gaseous WH2Cp2 / PBE0-D3(BJ) / electric dipole moment 1.36 D / HOMO eigenvalue -4.78 eV / calculated HOMO-LUMO gap (E_LUMO − E_HOMO) 4.49 eV / zero-point correction 487.9 kJ mol⁻¹ / entropy S°(T) at T = 298 K 390 J/(mol K)
gaseous Ga(C6H15Sb)(tBu)3 (C6H15Sb has SMILES C[CH2][Sb]([CH2]C)[CH2]C), from the crystal with space group P21/c, 4 formula units per primitive cell / rev-vdW-DF2 / dipole moment 4.16 D / mean Ga–C bond distance 2.056 Å / mean Ga–Sb bond distance 2.874 Å
gaseous NCCHO / PBE0-D3(BJ) / electric dipole moment 2.45 D / HOMO eigenvalue -9.24 eV / calculated HOMO-LUMO gap (E_LUMO − E_HOMO) 6.11 eV / zero-point correction 70.0 kJ mol⁻¹ / entropy S°(T) at T = 298 K 271 J/(mol K)
free pair of neutral helium and arsenic atoms, lowest electronic state found, positive when As carries the partial positive charge / scalar-relativistic r2SCAN / dipole moment at a separation of 0.07 Å -0.57 D / dipole moment at a separation of 0.1 Å -0.44 D / dipole moment at a separation of 0.125 Å -0.35 D / dipole moment at a separation of 0.15 Å -0.34 D / dipole moment at a separation of 0.2 Å -0.44 D / dipole moment at a separation of 0.25 Å -0.57 D